{"formula": "Si-Ge oxidation reaction of SiF3-Ge(SiH3)3 (a molecular model of SiGe) with aqueous peroxyacetic acid", "case": "1 M etchant, +3 explicit H2O, multi-step oxidation", "xc": "r2SCAN-D4/SMD//B3LYP-D4", "remark": "this method missed its lab check; ωB97M-V's barriers for Ge and SiGe are far above those from measured etch rates", "activation free energy at 25 °C (largest rise from the reactants or any earlier minimum) [kJ mol⁻¹]": 34.5, "log10 of the pseudo-first-order Eyring rate constant per bond in s⁻¹ at 25 °C and 1 mol/L etchant": 6.8}
{"formula": "OH⁻ attack in water that cleaves the Ge–O bond of Ge(OH)3-OSiH3 (a molecular model of SiGe oxide)", "case": "6 additional explicit water molecules, 1 M etchant, associative mechanism", "xc": "ωB97M-V/SMD//B3LYP-D4", "remark": "this method missed its lab check", "activation free energy at 25 °C (largest rise from the reactants or any earlier minimum) [kJ mol⁻¹]": 32.8, "log10 of the pseudo-first-order Eyring rate constant per bond in s⁻¹ at 25 °C and 1 mol/L etchant": 7.0}
{"formula": "the aqueous cleavage of the Si-O bond of Si(OH)2F-OSiH3 (a cluster model of SiO2) by HF2⁻", "case": "1 further explicit water, etchant at 1 mol/L, associative path", "xc": "DLPNO-CCSD(T)/CBS//B3LYP-D4 plus ωB97M-V/SMD solvation", "remark": "this method missed its lab check; with so few waters the barrier may be far off", "activation free energy at 25 °C (largest rise from the reactants or any earlier minimum) [kJ mol⁻¹]": 34.0, "log10 of the pseudo-first-order Eyring rate constant per bond in s⁻¹ at 25 °C and 1 mol/L etchant": 6.8}
{"formula": "cleavage of the Si–C bond in Si(OH)F2-CH3, a molecular model of low-k organosilicate glass, by aqueous H3PO4", "case": "3 additional explicit water molecules, 1 M etchant, associative mechanism", "xc": "LC-ωPBE-D3(BJ)/SMD//B3LYP-D4", "remark": "this method missed its lab check", "activation free energy at 25 °C (largest rise from the reactants or any earlier minimum) [kJ mol⁻¹]": 164.3, "log10 of the pseudo-first-order Eyring rate constant per bond in s⁻¹ at 25 °C and 1 mol/L etchant": -16.0}
{"formula": "the aqueous cleavage of the Si-O bond of Si(CH3)2-O in the ring Si(CH3)2O(SiH2O)3 (a cluster model of a low-k organosilicate) by water (helped by H3PO4)", "case": "3 further explicit waters, etchant at 1 mol/L, direct path with no adduct", "xc": "ωB97M-V/SMD//B3LYP-D4", "remark": "this method missed its lab check", "activation free energy at 25 °C (largest rise from the reactants or any earlier minimum) [kJ mol⁻¹]": 104.3, "log10 of the pseudo-first-order Eyring rate constant per bond in s⁻¹ at 25 °C and 1 mol/L etchant": -5.5, "log_10 of the per-bond second-order Eyring rate constant (M⁻¹ s⁻¹) at 25 °C in the dilute limit": -5.5}
{"formula": "aqueous oxidation of the Si-H bond of an edge SiH-H group on an H-capped ten-atom silicon cage modelling the Si(100) face, by H2O2 with NH3", "case": "3 extra explicit H2O, preassociated etchant at 1 mol/L, multistep oxidation", "xc": "LC-ωPBE-D3(BJ)/SMD//B3LYP-D4", "remark": "this method missed its lab check", "activation free energy at 25 °C (largest rise from the reactants or any earlier minimum) [kJ mol⁻¹]": 131.4, "log10 of the Eyring rate constant per bond (s⁻¹) at 25 °C and 1 M preassociated etchant": -10.2}
{"formula": "wet etching of the Si-N bond of Si(NH2)2-NH in ring cluster Si(NH2)2NH(SiH2NH)3 (silicon nitride model) by water", "case": "in neat water with 3 additional explicit waters, associative route", "xc": "PBE0-D3(BJ)/SMD//B3LYP-D4", "remark": "this method missed its lab check; ωB97M-V's Si-N barriers are far below those from measured etch rates", "activation free energy at 25 °C (largest rise from the reactants or any earlier minimum) [kJ mol⁻¹]": 76.9, "log10 of the reaction rate per bond in 1/s from the Eyring equation for pure water at 25 °C": -0.7}
{"formula": "F⁻-mediated splitting of SiH2(OH)-GeH3 (SiGe model cluster) at its Si–Ge bond under aqueous conditions", "case": "3 additional explicit water molecules, 1 M etchant, associative mechanism", "xc": "r2SCAN-D4/SMD//B3LYP-D4", "remark": "this method missed its lab check; rough, as its top isn't a saddle; ωB97M-V's barriers for Ge and SiGe are far above those from measured etch rates", "activation free energy at 25 °C (largest rise from the reactants or any earlier minimum) [kJ mol⁻¹]": 30.6, "log10 of the pseudo-first-order Eyring rate constant per bond in s⁻¹ at 25 °C and 1 mol/L etchant": 7.4}
{"formula": "In-N bond breaking by HF2⁻(aq) in InN modeled as an InCl2(H2O)-NHIn(OH)2(H2O) cluster", "case": "3 extra explicit H2O, [etchant] = 1 M, incoming ligand coordinates to the metal first", "xc": "PBE0-D3(BJ)/SMD//B3LYP-D4", "remark": "this method missed its lab check; the metal has fewer neighbors than in many solids, so may react far more easily than its film; the metal may hold too few waters; ωB97M-V's barriers on metals are below measured ones; forms with a further bridge, which can be much lower, were left out", "activation free energy at 25 °C (largest rise from the reactants or any earlier minimum, on or off the pathway) [kJ mol⁻¹]": 61.8, "log10 of the pseudo-first-order Eyring rate constant per bond in s⁻¹ at 25 °C and 1 mol/L etchant": 2.0}
{"formula": "the aqueous cleavage of the Ge-Si bond of GeH3-SiH3 (a cluster model of SiGe) by acid hydrolysis with H3O⁺", "case": "3 further explicit waters, etchant at 1 mol/L, an alternative to the lowest path found, dissociative path", "xc": "ωB97M-V/SMD//B3LYP-D4", "remark": "this method missed its lab check; rough, as a constrained structure stands in for a saddle; ωB97M-V's barriers for Ge and SiGe are far above those from measured etch rates", "activation free energy at 25 °C (largest rise from the reactants or any earlier minimum) [kJ mol⁻¹]": 208.8}
{"formula": "Si–O bond cleavage in Si(OH)F2-OSi(OH)3 (a cluster model of SiO2) by aqueous F⁻ in the presence of NH4⁺", "case": "3 extra explicit H2O, [preassociated etchant] = 1 M, associative alternative to the lowest-energy path found", "xc": "r2SCAN-D4/SMD//B3LYP-D4", "remark": "this method missed its lab check", "activation free energy at 25 °C (largest rise from the reactants or any earlier minimum) [kJ mol⁻¹]": 54.7}
{"formula": "F⁻-mediated splitting of SiH(GeH3)2-OH (SiGe model cluster) at its Si–O bond under aqueous conditions", "case": "1 M etchant, 3 more waters treated explicitly, associative channel, distinct from the lowest-lying path found", "xc": "r2SCAN-D4/SMD//B3LYP-D4", "remark": "this method missed its lab check; rough, as a constrained structure stands in for a saddle", "activation free energy at 25 °C (largest rise from the reactants or any earlier minimum) [kJ mol⁻¹]": 85.4}
{"formula": "aqueous cleavage of the Si-O bond of Si(CH3)2-O in the ring Si(CH3)2O(SiH2O) (a cluster model of a low-k organosilicate) by H3PO4", "case": "1 M etchant, 3 more waters treated explicitly, associative channel, distinct from the lowest-lying path found", "xc": "ωB97M-V/SMD//B3LYP-D4", "remark": "this method missed its lab check", "activation free energy at 25 °C (largest rise from the reactants or any earlier minimum) [kJ mol⁻¹]": 57.4}
{"formula": "F⁻-mediated splitting of Sn(OH)F2-OSn(OH)3 (SnO2 model cluster) at its Sn–O bond under aqueous conditions", "case": "1 M etchant, 3 extra explicit solvent waters, competing path to the lowest found, bond from metal to incoming group forms first", "xc": "ωB97M-V/C-PCM//B3LYP-D4", "remark": "this method missed its lab check; the metal has fewer neighbors than in many solids, so may react far more easily than its film; the metal may hold too few waters; ωB97M-V's barriers on metals are below measured ones; forms with a further bridge, which can be much lower, were left out", "activation free energy at 25 °C (largest rise from the reactants or any earlier minimum) [kJ mol⁻¹]": 71.6}
{"formula": "aqueous-phase Sn–O bond scission by HF + H3O⁺ in the SnO2 model cluster SnF3-OSn(OH)3", "case": "with 3 extra waters treated explicitly, 1 mol L⁻¹ preassembled etchant, metal first coordinates the incoming group", "xc": "LC-ωPBE-D3(BJ)/SMD//B3LYP-D4", "remark": "this method missed its lab check; the metal has fewer neighbors than in many solids, so may react far more easily than its film; the metal may hold too few waters; ωB97M-V's barriers on metals are below measured ones; forms with a further bridge, which can be much lower, were left out", "activation free energy at 25 °C (largest rise from the reactants or any earlier minimum) [kJ mol⁻¹]": 67.9, "log10 of the Eyring rate constant per bond (s⁻¹) at 25 °C and 1 M preassociated etchant": 0.9}
{"formula": "bond-breaking attack by two HF on the Si–O bond of the low-k SiOCH model cluster Si(CH3)2(OH)–OSiH3 in water", "case": "associative mechanism, 3 additional explicit waters, preformed etchant complex at 1 mol/L", "xc": "ωB97M-V/SMD//B3LYP-D4", "remark": "this method missed its lab check", "activation free energy at 25 °C (largest rise from the reactants or any earlier minimum) [kJ mol⁻¹]": 73.6, "log10 of the Eyring rate constant per bond (s⁻¹) at 25 °C and 1 M preassociated etchant": -0.1}
{"formula": "Si-Si bond oxidation by H2O2 in water (silicon cluster model SiF3-SiH2OH)", "case": "1 M etchant, +3 explicit H2O, multi-step oxidation", "xc": "ωB97M-V/C-PCM//B3LYP-D4", "remark": "this method missed its lab check", "activation free energy at 25 °C (largest rise from the reactants or any earlier minimum) [kJ mol⁻¹]": 55.3, "log10 of the pseudo-first-order Eyring rate constant per bond in s⁻¹ at 25 °C and 1 mol/L etchant": 3.1}
{"formula": "F⁻-mediated splitting of Si(GeH3)(OH)2-GeH3 (SiGe model cluster) at its Si–Ge bond under aqueous conditions", "case": "etchant 1 mol dm⁻³, 1 additional explicit solvent water, associative mechanism", "xc": "LC-ωPBE-D3(BJ)/SMD//B3LYP-D4", "remark": "this method missed its lab check; with so few waters the barrier may be far off; ωB97M-V's barriers for Ge and SiGe are far above those from measured etch rates", "activation free energy at 25 °C (largest rise from the reactants or any earlier minimum) [kJ mol⁻¹]": 23.9, "log10 of the pseudo-first-order Eyring rate constant per bond in s⁻¹ at 25 °C and 1 mol/L etchant": 8.6}
{"formula": "Si-Si bond-cleavage reaction of SiH2(NH2)-SiH3 with HF in aqueous medium (Si-rich silicon nitride cluster model)", "case": "3 additional explicit water molecules, 1 M etchant, associative mechanism", "xc": "DLPNO-CCSD(T)/CBS//B3LYP-D4 plus ωB97M-V/SMD solvation", "remark": "this method missed its lab check; probably overstates the barrier, as another protonated group would leave first", "activation free energy at 25 °C (largest rise from the reactants or any earlier minimum) [kJ mol⁻¹]": 93.3, "log10 of the pseudo-first-order Eyring rate constant per bond in s⁻¹ at 25 °C and 1 mol/L etchant": -3.6}
{"formula": "aqueous oxidation of the Si-Si bond of SiH-Si at a corner of a ten-atom cage cut from silicon and capped with H, as on a (111) face (a cluster model of silicon) by peracetic acid with HF", "case": "single-step oxidation, alternative to the lowest path found, 3 added explicit waters, 1 M preassembled etchant", "xc": "LC-ωPBE-D3(BJ)/SMD//B3LYP-D4", "remark": "this method missed its lab check", "activation free energy at 25 °C (largest rise from the reactants or any earlier minimum) [kJ mol⁻¹]": 143.2}
{"formula": "the aqueous cleavage of the Si-O bond of SiH2(OSiH3)-OSiH3 (a cluster model of hydrogen silsesquioxane) by F⁻", "case": "3 further explicit waters, etchant at 1 mol/L, associative path", "xc": "DLPNO-CCSD(T)/CBS//B3LYP-D4 plus ωB97M-V/SMD solvation", "remark": "this method missed its lab check; rough, as its top isn't a saddle", "activation free energy at 25 °C (largest rise from the reactants or any earlier minimum) [kJ mol⁻¹]": 71.0, "log10 of the pseudo-first-order Eyring rate constant per bond in s⁻¹ at 25 °C and 1 mol/L etchant": 0.4}
{"formula": "the aqueous cleavage of the Si-N bond of Si(NH2)3-NHSiH3 (a cluster model of silicon nitride) by HF with H3PO4", "case": "3 further explicit waters, etchant at 1 mol/L, its parts already together, associative path", "xc": "ωB97M-V/C-PCM//B3LYP-D4", "remark": "this method missed its lab check; probably overstates the barrier, as another protonated group would leave first; a deeper minimum may come first, from which it would be higher; ωB97M-V's Si-N barriers are far below those from measured etch rates", "activation free energy at 25 °C (largest rise from the reactants or any earlier minimum) [kJ mol⁻¹]": 66.1, "log10 of the Eyring rate constant per bond (s⁻¹) at 25 °C and 1 M preassociated etchant": 1.2}
{"formula": "aqueous cleavage of the Si-Si bond of Si(OH)3-SiH2PH2 (a cluster model of phosphorus-doped silicon) by F⁻", "case": "1 M etchant, 3 more waters treated explicitly, associative channel, distinct from the lowest-lying path found", "xc": "ωB97M-V/C-PCM//B3LYP-D4", "remark": "this method missed its lab check", "activation free energy at 25 °C (largest rise from the reactants or any earlier minimum) [kJ mol⁻¹]": 36.2}
{"formula": "aqueous acid attack by H3O⁺ on cluster-modeled Ta2O5 (TaO(OH)2-OTaO(OH)2) with hydrolytic Ta-O bond rupture", "case": "reactants plus 6 explicit H2O, etchant conc. 1 M, hydrolysis route", "xc": "ωB97M-V/C-PCM//B3LYP-D4", "remark": "this method missed its lab check; the metal has fewer neighbors than in many solids, so may react far more easily than its film; the metal may hold too few waters; ωB97M-V's barriers on metals are below measured ones; forms with a further bridge, which can be much lower, were left out", "activation free energy at 25 °C (largest rise from the reactants or any earlier minimum) [kJ mol⁻¹]": 86.0, "log10 of the pseudo-first-order Eyring rate constant per bond in s⁻¹ at 25 °C and 1 mol/L etchant": -2.3}
{"formula": "Si-H bond cleavage in Si(OSiH3)2(SiH3)-H (cluster model of Si native oxide) by aqueous NH2O⁻", "case": "1 M etchant, 3 more waters treated explicitly, associative channel, distinct from the lowest-lying path found", "xc": "ωB97M-V/C-PCM//B3LYP-D4", "remark": "this method missed its lab check; rough, as a constrained structure stands in for a saddle", "activation free energy at 25 °C (largest rise from the reactants or any earlier minimum) [kJ mol⁻¹]": 51.7}
{"formula": "Si–N bond cleavage in the silicon nitride cluster model Si(NHSiH3)2(NH2)-NH2 by two HF molecules in aqueous solution", "case": "associative mechanism, 3 additional explicit waters, preformed etchant complex at 1 mol/L", "xc": "PBE0-D3(BJ)/SMD//B3LYP-D4", "remark": "this method missed its lab check; ωB97M-V's Si-N barriers are far below those from measured etch rates", "activation free energy at 25 °C (largest rise from the reactants or any earlier minimum) [kJ mol⁻¹]": 38.3, "log10 of the Eyring rate constant per bond (s⁻¹) at 25 °C and 1 M preassociated etchant": 6.1}
{"formula": "silicon–oxygen bond rupture by HF2⁻ together with NH4⁺ in water for the Si(CH3)2(OH)–OSiH3 cluster representing a low-k organosilicate", "case": "associative mechanism, 3 additional explicit waters, preformed etchant complex at 1 mol/L", "xc": "PBE0-D3(BJ)/SMD//B3LYP-D4", "remark": "this method missed its lab check", "activation free energy at 25 °C (largest rise from the reactants or any earlier minimum) [kJ mol⁻¹]": 75.2, "log10 of the Eyring rate constant per bond (s⁻¹) at 25 °C and 1 M preassociated etchant": -0.4}
{"formula": "reaction in which HF2⁻ cleaves the B–O bond of the borosilicate glass model fragment B(OH)2-OSi(OH)3 in an aqueous medium", "case": "6 additional explicit water molecules, 1 M etchant, associative mechanism", "xc": "ωB97M-V/SMD//B3LYP-D4", "remark": "this method missed its lab check", "activation free energy at 25 °C (largest rise from the reactants or any earlier minimum) [kJ mol⁻¹]": 33.5, "log10 of the pseudo-first-order Eyring rate constant per bond in s⁻¹ at 25 °C and 1 mol/L etchant": 6.9, "log_10 of the per-bond second-order Eyring rate constant (M⁻¹ s⁻¹) at 25 °C in the dilute limit": 6.9}
{"formula": "N(CH3)4⁺-assisted Si–Ge cleavage by aqueous OH⁻ in the SiH(OH)2-GeH3 model of SiGe", "case": "associative mechanism, 3 additional explicit waters, preformed etchant complex at 1 mol/L", "xc": "PBE0-D3(BJ)/SMD//B3LYP-D4", "remark": "this method missed its lab check; ωB97M-V's barriers for Ge and SiGe are far above those from measured etch rates", "activation free energy at 25 °C (largest rise from the reactants or any earlier minimum) [kJ mol⁻¹]": 48.9, "log10 of the Eyring rate constant per bond (s⁻¹) at 25 °C and 1 M preassociated etchant": 4.2}
{"formula": "H3PO4-mediated Hf–O bond scission in the HfO2 model cluster Hf(OH)3-OHf(OH)3 in water", "case": "1 further explicit water, etchant at 1 mol/L, an alternative to the lowest path found, a path on which the metal first binds the new group", "xc": "ωB97M-V/C-PCM//B3LYP-D4", "remark": "this method missed its lab check; the metal has fewer neighbors than in many solids, so may react far more easily than its film; the metal may hold too few waters; ωB97M-V's barriers on metals are below measured ones; forms with a further bridge, which can be much lower, were left out", "activation free energy at 25 °C (largest rise from the reactants or any earlier minimum) [kJ mol⁻¹]": 86.5}
{"formula": "Si–C bond cleavage in the low-k organosilicate cluster model Si(OH)F2–CH3 by F⁻ with NH4⁺ in aqueous solution", "case": "3 extra explicit H2O, [preassociated etchant] = 1 M, associative alternative to the lowest-energy path found", "xc": "r2SCAN-D4/SMD//B3LYP-D4", "remark": "this method missed its lab check", "activation free energy at 25 °C (largest rise from the reactants or any earlier minimum) [kJ mol⁻¹]": 138.1}
{"formula": "aqueous cleavage of the Si-C bond of SiF3-CH2OH (a cluster model of a low-k film, as made or after a plasma) by OH⁻", "case": "3 additional explicit water molecules, 1 M etchant, associative mechanism", "xc": "DLPNO-CCSD(T)/CBS//B3LYP-D4 plus ωB97M-V/SMD solvation", "remark": "this method missed its lab check", "activation free energy at 25 °C (largest rise from the reactants or any earlier minimum) [kJ mol⁻¹]": 148.0, "log10 of the pseudo-first-order Eyring rate constant per bond in s⁻¹ at 25 °C and 1 mol/L etchant": -13.1}